* Zr2TaMn3 in P4/mmm: optPBE-vdW near-Fermi-level density of states (DOS, window half-width ≈ 0.2 eV) 1.055 states/eV per atom, maximum local spin moment 0.001 μB
* HfIr5Cd4 in P4/mmm: vdW-DF-C09 near-Fermi-level density of states (DOS, window half-width ≈ 0.2 eV) 0.630 states/eV per atom